Simulation summary

Task: estimate the r2SCAN with HSE06 band edges result for Pb on Al's site in Al8SbAs7 (space group F-43m) (an ordered alloy, on the 16e site with 4 As neighbours at a mean 2.48 Å) (remark: a charge may not be stable; this method missed its lab check).
Answer: minimum stable charge q<sub>min</sub> -1 e

Task: estimate the r2SCAN with HSE06 band edges result for the Cr<sub>Zn</sub> defect in Zn<sub>4</sub>SeS<sub>3</sub> (space group P-43m) (atomically ordered alloy) (remark: this method missed its lab check).
Answer: minimum stable charge q<sub>min</sub> -1 e

Q: What does HSE06 give for the Ag<sub>Hf</sub> defect in 1T-hafnium disulfide (space group P-3m1) (remark: a lower state may be missing)?
A: The minimum stable charge q<sub>min</sub> is -3 e.

Task: estimate the HSE06 result for the Ni<sub>Bi</sub> defect in BiSbTe<sub>3</sub> (space group P2/m) (atomically ordered alloy) (remark: a charge may not be stable; a further charge may be stable; this method missed its lab check).
Answer: minimum stable charge q<sub>min</sub> -2 e

Task: estimate the r2SCAN with HSE06 band edges result for the Ti<sub>i</sub> defect in bixbyite scandia (remark: a lower state may be missing; a charge may not be stable).
Answer: minimum stable charge q<sub>min</sub> -2 e

Task: estimate the DD-RSH-CAM result for Bi on Se's site in cristobalite-like GeSe2 (space group I-42d) (remark: this method missed its lab check).
Answer: minimum stable charge q<sub>min</sub> -1 e

Task: estimate the HSE06 result for the Ir<sub>Sc</sub> defect in Al<sub>7</sub>ScN<sub>8</sub> (space group Cm) (atomically ordered alloy) (remark: a charge may not be stable).
Answer: minimum stable charge q<sub>min</sub> -4 e

Q: What does DD-RSH-CAM give for the Ir<sub>Cd</sub> defect in wurtzite cadmium sulphide (space group P6<sub>3</sub>mc)?
A: The minimum stable charge q<sub>min</sub> is 0.00 e.

Q: What does r2SCAN+rVV10 with HSE06 band edges give for interstitial Ta in Mg3CdTe4 (space group P-43m) (an ordered alloy) (remark: a lower state may be missing)?
A: The minimum stable charge q<sub>min</sub> is -1 e.

Q: What does r2SCAN+rVV10 with HSE06 band edges give for the Bi<sub>Ga</sub> defect in AlGaSb<sub>2</sub> (space group P-4m2) (atomically ordered alloy)?
A: The minimum stable charge q<sub>min</sub> is 0.00 e.

Task: estimate the DD-RSH-CAM result for the Rh<sub>Mg</sub> defect in ZnMgSe<sub>2</sub> (space group P-4m2) (atomically ordered alloy).
Answer: minimum stable charge q<sub>min</sub> -1 e

Q: What does HSE06 give for the S<sub>N</sub> defect in silicon carbodiimide nitride (Si<sub>2</sub>CN<sub>4</sub>) (space group Aea2) (Wyckoff 8b site, 1-fold coordinated by C, mean neighbour distance 1.21 Å) (remark: the carriers may be the host's own; a charge may not be stable; this method missed its lab check)?
A: The minimum stable charge q<sub>min</sub> is -2 e.

Q: What does DD-RSH-CAM give for Mn on Zr's site in HfZrO4 (space group Cmmm) (remark: this method missed its lab check)?
A: The minimum stable charge q<sub>min</sub> is -2 e.

Task: estimate the HSE06 result for interstitial Ti in zinc-blende CdTe (space group F-43m) (remark: a lower state may be missing; a further charge may be stable; this method missed its lab check).
Answer: minimum stable charge q<sub>min</sub> 0.00 e

Task: estimate the r2SCAN with HSE06 band edges result for the C<sub>N</sub> defect in Al<sub>7</sub>GaN<sub>8</sub> (space group Cm) (ordered alloy, 2a site coordinated by 3 Al and 1 Ga at an average distance of 1.91 Å) (remark: this method missed its lab check).
Answer: minimum stable charge q<sub>min</sub> -1 e

Q: What does HSE06 give for Si on S's site in Ge4SeS3 (space group P-1) (an ordered alloy, on the 2i site with 3 Ge neighbours at a mean 2.44 Å) (remark: a further charge may be stable)?
A: The minimum stable charge q<sub>min</sub> is -2 e.

Q: What does HSE06 give for the Pd<sub>i</sub> defect in calcium fluoride (CaF<sub>2</sub>) (space group Fm-3m) (remark: a lower state may be missing; a further charge may be stable; this method missed its lab check)?
A: The minimum stable charge q<sub>min</sub> is -2 e.

Q: What does DD-RSH-CAM give for a substitutional vanadium impurity at the Mg site in sellaite (magnesium fluoride) (remark: this method missed its lab check)?
A: The minimum stable charge q<sub>min</sub> is 0.00 e.

Q: What does r2SCAN with HSE06 band edges give for the Mn<sub>Si</sub> defect in hafnon (hafnium silicate) (remark: this method missed its lab check)?
A: The minimum stable charge q<sub>min</sub> is -2 e.

Task: estimate the HSE06 result for the Cl<sub>i</sub> defect in galena (lead(II) sulfide) (remark: a lower state may be missing; this method missed its lab check).
Answer: minimum stable charge q<sub>min</sub> -1 e

Task: estimate the r2SCAN+rVV10 with HSE06 band edges result for the Mn<sub>i</sub> defect in B3 aluminum antimonide (remark: a lower state may be missing; the guest may have taken a host atom's site; a further charge may be stable).
Answer: minimum stable charge q<sub>min</sub> -1 e

Task: estimate the r2SCAN with HSE06 band edges result for the Cr<sub>Mg</sub> defect in Zn<sub>7</sub>MgSe<sub>8</sub> (space group F-43m) (atomically ordered alloy) (remark: this method missed its lab check).
Answer: minimum stable charge q<sub>min</sub> -1 e

Task: estimate the HSE06 result for the B<sub>Si</sub> defect in zircon (ZrSiO<sub>4</sub>) (remark: a further charge may be stable; not checked against measurements).
Answer: minimum stable charge q<sub>min</sub> -1 e

Task: estimate the DD-RSH-CAM result for the Si<sub>i</sub> defect in Al<sub>7</sub>BN<sub>8</sub> (space group Cm) (atomically ordered alloy) (remark: a lower state may be missing; a charge may not be stable; the carriers may be the host's own; this method missed its lab check).
Answer: minimum stable charge q<sub>min</sub> -3 e

Q: What does HSE06 give for the Fe<sub>Be</sub> defect in bromellite (beryllium oxide) (remark: a charge may not be stable; this method missed its lab check)?
A: The minimum stable charge q<sub>min</sub> is -3 e.

Task: estimate the HSE06 result for the Sr<sub>Y</sub> defect in YAG (YAG) (remark: a further charge may be stable; not checked against measurements).
Answer: minimum stable charge q<sub>min</sub> -1 e

Q: What does HSE06 give for the Sr<sub>Al</sub> defect in Al<sub>3</sub>InP<sub>4</sub> (space group P-43m) (atomically ordered alloy) (remark: not checked against measurements)?
A: The minimum stable charge q<sub>min</sub> is -1 e.

Task: estimate the r2SCAN with HSE06 band edges result for Re on Ti's site in rutile TiO2 (space group P42/mnm) (remark: a charge may not be stable; a further charge may be stable).
Answer: minimum stable charge q<sub>min</sub> -3 e

Task: estimate the DD-RSH-CAM result for the C<sub>La</sub> defect in rhombohedral perovskite LAO (remark: a charge may not be stable; this method missed its lab check).
Answer: minimum stable charge q<sub>min</sub> -3 e

Q: What does r2SCAN+rVV10 with HSE06 band edges give for the Re<sub>As</sub> defect in arsenic selenide (As<sub>2</sub>Se<sub>3</sub>) (space group C2/m) (Wyckoff position 4i, 6-fold coordinated by Se, average bond length 2.68 Å) (remark: a further charge may be stable; this method missed its lab check)?
A: The minimum stable charge q<sub>min</sub> is -1 e.

Task: estimate the HSE06 result for Mo on Mg's site in MgZn3Se4 (space group P-43m) (an ordered alloy) (remark: a charge may not be stable).
Answer: minimum stable charge q<sub>min</sub> -1 e

Task: estimate the r2SCAN with HSE06 band edges result for the Pt<sub>i</sub> defect in B-niobium(V) oxide (space group C2/c) (remark: a lower state may be missing; a further charge may be stable).
Answer: minimum stable charge q<sub>min</sub> 2 e